Calculated properties

[PET-OMat-S (machine-learned potential)] copper gallium telluride (11-20) (space group R-3m), 6.1 Å thick film: surface formation energy = 0.3 J/m2
[PET-MAD-S 1.6 (machine-learned potential)] AlB2 (space group P6/mmm), (11-20) surface, 7.5 Å film: surface formation energy = 2.4 J/m2